Relaxed structures from a DFT study of the gas-phase ligand exchange MoCp(CO)2(NO) + Al(CH3)3 → Mo(CH3)(CO)2(NO) + Al(CH3)2Cp

They can include metastable forms and fragments. Learned potentials proposed many of the starting structures.

A free molecule (3 C, 3 H, 1 Mo, 1 N and 3 O atoms, singlet), relaxed in ωB97X-D3(BJ):
11
pbc="F F F"
Mo -0.095 0.24 0.188
C -0.314 -1.819 0.833
H -1.385 -2.105 0.803
H 0.008 -1.913 1.892
H 0.236 -2.585 0.26
C -0.365 0.391 -1.749
O -0.523 0.487 -2.879
C 1.7 1.015 -0.065
O 2.742 1.463 -0.219
N -0.732 1.908 0.36
O -1.271 2.918 0.576

The reactants' complex (1 Al, 10 C, 14 H, 1 Mo, 1 N and 3 O atoms, singlet), relaxed in ωB97X-D3(BJ):
30
pbc="F F F"
Mo 0.826 1.346 -0.906
C -0.085 2.532 -2.734
H 0.523 3.14 -3.404
C -0.717 2.977 -1.525
H -0.689 3.989 -1.122
C -1.44 1.878 -0.983
H -2.027 1.88 -0.065
C -1.25 0.753 -1.84
H -1.665 -0.243 -1.692
C -0.419 1.164 -2.919
H -0.09 0.531 -3.743
C 2.266 2.704 -0.528
O 3.05 3.498 -0.293
C 2.194 0.076 -1.659
O 2.936 -0.672 -2.095
N 0.92 0.591 0.674
O 0.884 0.032 1.739
Al -0.209 -1.732 1.78
C -2.022 -0.949 1.645
H -2.793 -1.701 1.895
H -2.165 -0.112 2.351
H -2.268 -0.578 0.635
C 0.366 -2.421 3.527
H 1.453 -2.612 3.565
H -0.133 -3.378 3.764
H 0.125 -1.726 4.35
C 0.499 -2.593 0.148
H 0.162 -2.111 -0.787
H 1.603 -2.617 0.128
H 0.166 -3.646 0.094
